Simulation summary

HSE06-D3(BJ)//r2SCAN+rVV10 predicts that the etch step (*O)3Si(OH) + HF(g) + H2O(g) → (*O)2SiF(OH) + *OH + H2O(g) (HF breaking the Si-O back bond, with H2O as the proton's relay) on amorphous SiO₂ surface bearing 4.1 OH per square nanometre (1.45 nm² cell, Si site starting with 1.60, 1.63, 1.64 and 1.64 Å bonds to O) (remark: not checked against measurements; one patch of a glass that a learned potential made; one site of one small amorphous model; the surface is metastable, as it has a lower form) has an E_ads of both molecules together before reaction (negative if bound) of -1.33 eV, a ΔE_rxn (separated reactants → separated products) of 0.21 eV, an E_rxn at the best site found, isolated reactants to isolated products of -1.56 eV and a reaction energy with products still adsorbed, relative to the separated reactants of -0.49 eV. RPBE//r2SCAN+rVV10 predicts that the etch step (*N)2(*NH)Si(OH) + HF(g) + H2O(g) → (*N)(*NH)SiF(OH) + *NH + H2O(g) (HF breaking the Si-N back bond (to *N), with H2O as the proton's relay) on β-Si3N4(0001) with 6.0 OH and 6.0 NH per nm² (1.50 nm² cell) (remark: not checked against measurements; the surface is metastable, as it has a lower form) has an energy of co-adsorption of both molecules prior to reaction (exothermic negative) of -0.59 eV, a ΔE (separated reactants → separated products) of 0.69 eV, a ΔEr for the most favorable site identified (isolated reactants → isolated products) of 0.01 eV and a relative energy of the adsorbed product state (separated reactants = 0) of 0.51 eV.